Simulation summary

When boron nitride (BN) in P6_3/mmc (initial structure: NiAs type) is calculated with r2SCAN (remark: doubtful: it includes the strain energy of another functional's geometry), the total-energy difference E − E_P63/mmc is 1967 meV/atom.

When Sn in Ia-3 is calculated with PBE (remark: doubtful: it includes the strain energy of another functional's geometry), the total-energy difference E − E_P63/mmc is 69.39 meV/atom.

We ran LDA on iron selenide (FeSe) in F-43m (remark: not the ground state; doubtful: it includes the strain energy of another functional's geometry) and found that its total-energy difference E − E_P63/mmc is 136.3 meV/atom.

We ran TPSS on copper(II) selenide (CuSe) in Fm-3m (remark: doubtful: it includes the strain energy of another functional's geometry) and found that its total-energy difference E − E_P63/mmc is -1.56 meV/atom.

We ran rev-vdW-DF2 on carbon (C) in R-3m (relaxed from R-3m polymorph 1) and found that its total-energy difference E − E_P63/mmc is 5.71 meV/atom.

We ran rev-vdW-DF2 on rhombohedral BaTiO3 in R3m (remark: doubtful: it includes the strain energy of another functional's geometry) and found that its total-energy difference E − E_P63/mmc is -12.42 meV/atom.

We ran PET-OMAD-S+D3(BJ) (machine-learned potential) on Cs2Te in Fdd2 and found that its total-energy difference E − E_P63/mmc is 82.68 meV/atom.

When Cu in Cmcm is calculated with SevenNet-l3i5 (machine-learned potential), the total-energy difference E − E_P63/mmc is 133.9 meV/atom.

We ran PET-OMAD-S (machine-learned potential) on molybdenum mononitride (MoN) in C2/m (remark: doubtful: it includes the strain energy of another functional's geometry) and found that its total-energy difference E − E_P63/mmc is 264.6 meV/atom.

We ran PBE on antifluorite sodium oxide and found that its total-energy difference E − E_P63/mmc is -151.7 meV/atom.

We ran PBEsol on δ′-NbN in P63/mmc (started as NiAs type) (remark: doubtful: it includes the strain energy of another functional's geometry) and found that its total-energy difference E − E_P63/mmc is -35.57 meV/atom.